HISS + transition-state theory with a kT/h prefactor gives an As dangling bond backed by two Ga and one As, near the Al2O3/As-terminated GaAs(001) interface (1.6 Å into the GaAs from interface 2, the lower As-terminated (001) face of GaAs against Al2O3, total charge +1, reaction: As-H + H on an anion → bare As + H2) (remark: one path at one site in one model; the bonds that change differ from those named; an end point may not be fully relaxed; more than one step, with one saddle converged; not checked against measurements) a log10 of the ZPE-corrected forward rate constant in s⁻¹ at 125 °C of 2.2 and a log10 of the ZPE-corrected forward rate constant in s⁻¹ at 400 °C of 6.8. r2SCAN + transition-state theory with a kT/h prefactor gives a Si dangling bond (backed by three Si, a centre of the Pb family) near the interface of SiO2/Si(001) (model 2) (1.1 Å into the Si from interface 1, total charge 0, reaction: Si-H → bare Si + H in a nearby bond) (remark: one path at one site in one model; the same calculation in HSE06 missed its lab check) a log10 of the ZPE-corrected forward rate constant in s⁻¹ at 125 °C of -18.5, a log10 of the ZPE-corrected forward rate constant in s⁻¹ at 400 °C of -5.5, a log10 of the backward rate constant in s⁻¹, including ZPE correction, at 125 °C of 5.1 and a log10 of the backward rate constant in s⁻¹, including ZPE correction, at 400 °C of 8.5. r2SCAN + transition-state theory with a kT/h prefactor predicts that Si dangling bond back-bonded to two Si and one O near the HfSiO4/Si(001) interface (0.6 Å into the Si from interface 2, the lower (001) face of Si against HfSiO4, total charge 0, reaction: Si-H + H′2 → Si-H′ + HH′) (remark: one path at one site in one model; the same calculation in HSE06 missed its lab check) has a log10 of the ZPE-corrected forward rate constant in s⁻¹ at 125 °C of -12.3, a log10 of the ZPE-corrected forward rate constant in s⁻¹ at 400 °C of -1.8, a log10 of the backward rate constant in s⁻¹, including ZPE correction, at 125 °C of -12.8 and a log10 of the backward rate constant in s⁻¹, including ZPE correction, at 400 °C of -2.1. HSE06 + transition-state theory with a kT/h prefactor predicts that a regular Hf-O bond near the interface of amorphous HfO2 on amorphous SiO2 (0.9 Å into the amorphous HfO2 from interface 2, total charge 0, reaction: Hf-O + H2 → Hf-H + H-O) (remark: one path at one site in one model; the bonds that change differ from those named; not checked against measurements) has a log10 of the ZPE-corrected forward rate constant in s⁻¹ at 125 °C of -4.1, a log10 of the ZPE-corrected forward rate constant in s⁻¹ at 400 °C of 3.1, a log10 of the backward rate constant in s⁻¹, including ZPE correction, at 125 °C of 6.8 and a log10 of the backward rate constant in s⁻¹, including ZPE correction, at 400 °C of 9.5.